According to TASK, an O vacancy with added 2 F near the interface of amorphous HfO2 on amorphous SiO2 (2.0 Å into the amorphous HfO2 from interface 1) (remark: one site in one model; one charge is only metastable; the glass itself may hold the carrier; the same calculation in HSE06 missed its lab check) has an ε(+1/0) − E_VBM, a-HfO2 of -0.34 eV.